GaAs, doped with 10^19.7 cm⁻³ Zn, grown at 1000 °C with anion share 0.4
functional: VASP (PBEsol with hybrid band edges)
log₁₀(p/cm⁻³): 19.70
supersaturation in energy terms: -0.211 eV

Al-doped 4H-SiC (10^20.25 cm⁻³) grown at 2100 °C with an anion share of 1
functional: HSE06 defect energies in mass action
log₁₀(p/cm⁻³): 19.29
common logarithm of the compensating charge per cubic centimetre: 17.47
supersaturation in energy terms: 0.0494 eV

GaP, doped with 10^17 cm⁻³ Be, grown at 720 °C with anion share 0.3 and 10^−1 bar of hydrogen, annealed at 550 °C
functional: VASP (PBEsol with hybrid band edges)
log₁₀(p/cm⁻³): 16.98
supersaturation in energy terms: -0.741 eV

ZnTe containing 10^19 P atoms/cm³, grown at 900 °C and anion richness 0.35 (0 = anion-poor, 1 = anion-rich)
functional: our DFT code (r²SCAN)
log₁₀(p/cm⁻³): 19.00
acceptor binding energy: 0.0447 eV
common logarithm of the compensating charge per cubic centimetre: 12.51
supersaturation in energy terms: -0.594 eV

Ga-doped SiGe (5% Ge, [Ga] = 10^16.1 cm⁻³) grown at 580 °C
functional: VASP (PBEsol with hybrid band edges)
log₁₀(p/cm⁻³): 16.10
acceptor binding energy: 0.0413 eV

solid solution of 30 mol% WS₂ in MoS₂, Nb-doped at a level of 10^20.7 cm⁻³, grown under hydrogen (10^−4 bar, 1100 °C, anion share 0.75) and thermally annealed at 675 °C
functional: our DFT code (r²SCAN)
remark: hydrogen from H2 or its compound with the anion, whichever gives it the lower chemical potential
log₁₀(p/cm⁻³): 20.70
log₁₀ solid solubility (cm⁻³): 20.84
supersaturation in energy terms: -0.113 eV

WS₂ containing 10^17.5 Nb atoms/cm³, grown at 1025 °C and anion richness 0.7 (0 = anion-poor, 1 = anion-rich)
functional: our DFT code (r²SCAN)
log₁₀(p/cm⁻³): 17.17
acceptor binding energy: 0.110 eV
log₁₀ solid solubility (cm⁻³): 20.76
supersaturation in energy terms: -1.48 eV

Si, doped with 10^19.97 cm⁻³ Ga, grown at 900 °C
functional: VASP (PBEsol)
log₁₀(p/cm⁻³): 19.97
common logarithm of the compensating charge per cubic centimetre: 13.64
log₁₀ solid solubility (cm⁻³): 19.88
supersaturation in energy terms: 0.0306 eV

BP, doped with 10^17.5 cm⁻³ Si, grown at 1100 °C with anion share 0
functional: our DFT code (r²SCAN)
log₁₀(p/cm⁻³): 17.38
acceptor binding energy: 0.0762 eV
common logarithm of the compensating charge per cubic centimetre: 12.59
supersaturation in energy terms: -0.765 eV

SnO containing 10^19.7 Na atoms/cm³, grown at 200 °C and anion richness 1 (0 = anion-poor, 1 = anion-rich)
functional: VASP (PBEsol with hybrid band edges)
log₁₀(p/cm⁻³): 19.61
common logarithm of the compensating charge per cubic centimetre: 13.71

Ge:Ga ([Ga] = 10^20.47 cm⁻³) grown at 900 °C
functional: VASP (PBEsol with hybrid band edges)
log₁₀(p/cm⁻³): 20.47
log₁₀ solid solubility (cm⁻³): 20.67

GaSe containing 10^18 Cd atoms/cm³, grown at 900 °C and anion richness 0.75 (0 = anion-poor, 1 = anion-rich)
functional: VASP (PBEsol with hybrid band edges)
log₁₀(p/cm⁻³): 16.09
acceptor binding energy: 0.177 eV
log₁₀ solid solubility (cm⁻³): 18.36
supersaturation in energy terms: -0.154 eV